DFT results

When a neutral aluminum antisite on the barium site (AlBa) in BaAu₂GaAl (I-4m2) (pure-element reservoirs, 25-atom supercell) is calculated with DFT (PBEsol), the defect formation energy is 2.77 eV. We ran rMS-RPBEl on a slab model of the (001) surface of IrRh₂ (approximately 11 Å thick) and found that its work function is 5.26 eV. We ran HSEsol on HfV₂Ga₄ (I4/mmm) and found that its density of states within about 0.2 eV of the Fermi level is 0.258 states/eV per atom. When a neutral lithium interstitial (Liᵢ) in Pt₃SeS₃Te₂ (P3m1) (pure-element reservoirs, 36-atom supercell) is calculated with r2SCAN+D3(BJ), the defect formation energy is -1.01 eV. We ran vdW-DF2 on Mg2Pd4In3 (P-3m1) and found that its density of states within about 0.2 eV of the Fermi level is 0.378 states/eV per atom. Experiment gives undoped BaO (Fm-3m) a band gap of 3.8 eV. We ran hybrid DFT (HSE06) on a bromine-for-oxygen substitution (BrO) in NiAs-type BaO (dopant: Br, 6.25%) and found that its calculated widest gap near the Fermi level is 3.713 eV and its calculated gap between filled and empty levels is 0.000 eV. We ran DFT (r2SCAN) on a Cs₂SnCl₃Br(100) slab (I4mm) (d_slab = 8.2 Å) and found that its surface energy is 0.13 J/m². We ran DFT (r2SCAN) on an antimony-for-chromium substitution (SbCr) in CrMnPd₆ (P4/mmm) (site fraction 1/4) and found that its substitution energy is -1.26 eV. When a niobium-for-silicon substitution (NbSi) in Ta₂Si (I4/mcm) (site fraction 1/8) is calculated with MVS, the density of states within about 0.4 eV of the Fermi level is 0.635 states/eV per atom. We ran r2SCAN+SOC on a niobium-for-zirconium substitution (NbZr) in ordered Hf₀.₅Zr₀.₅As₀.₅P₀.₅ (P6₃mc) (site fraction 1/8) and found that its density of states within about 0.4 eV of the Fermi level is 0.268 states/eV per atom. We ran HSE12 on the (110) surface of Ru2PtNiAl4 (P4/mmm) (10.6 Å film) and found that its calculated band gap is 0.00 eV. When an YSc₃Ni₄(10-10) slab (R-3m) (d_slab = 3.8 Å) is calculated with DFT (r2SCAN), the mean distance to the nearest neighbour is 2.466 Å, the distance between the film's outermost nuclei is 3.037 Å and the shortest distance between two atoms is 2.365 Å. We ran DFT (PBEsol) on CrPt4 (C2/m) and found that its density of states within about 0.4 eV of the Fermi level is 1.199 states/eV per atom and its largest spin moment on one atom is 2.242 μB. When a LiTlZnSe₂(010) slab (C2/m) (d_slab = 4.1 Å) is calculated with DFT (PBEsol), the electron affinity is 2.83 eV. When S substituting for Br in BaH2O7Br2 (C2/c) (1 in 4) is calculated with r2SCAN-L, the net spin moment of the cell is 1 μB and the largest spin moment on one atom is 0.221 μB. When the (11-20) surface of La3Bi2Te (P-3m1) (4.6 Å film) is calculated with DFT (r2SCAN), the surface energy is 0.79 J/m². We ran HSEsol on a Ba₂Sc₂Sb₂P(100) slab (I4/mmm) (d_slab = 12.3 Å) and found that its work function is 2.80 eV. When Cr₃Fe (R-3m) is calculated with DFT (r2SCAN), the calculated band gap is 0.00 eV. When an In₅GaAs₂Sb₄(100) slab (C2) (d_slab = 6.7 Å) is calculated with HISS (remark: doubtful: it includes the strain energy of another functional's geometry), the surface energy is 0.56 J/m². We ran DFT (r2SCAN) on an antimony-for-silicon substitution (SbSi) in SiBi₃S₆ (Cmc2₁) (site fraction 1/4) and found that its density of states within about 0.4 eV of the Fermi level is 0.086 states/eV per atom. We ran hybrid DFT (HSE06) on a FrAgF₅(100) slab (C2/m) (d_slab = 13.3 Å) and found that its density of states within about 0.2 eV of the Fermi level is 0.060 states/eV per atom. When KOsF6 (R-3m) is calculated with DFT-LDA, the net moment is 0.38 μB per atom. We ran hybrid DFT (HSE06) on ordered Zn₀.₇₅Cd₀.₂₅Se (Amm2) and found that its median energy of the optical transitions is 6.442 eV and its energy of mixing from ZnSe and CdSe in the P42/mnm structure is 14.18 meV/atom. We ran GAM on WMo2O6 (P42/mnm) (remark: doubtful: it includes the strain energy of another functional's geometry) and found that its energy of formation is -1.36 eV per atom.